Simulation summary

Sc2HfIr2(11-20) surface (P-3m1), 6.7 Å film by PBEsol → vacuum work function 3.86 eV
Sc3GaO, (110) film, about 13 Å thick (on the ordered crystal's own axes), with In for the outermost Sc by PBEsol → vacuum work function 4.03 eV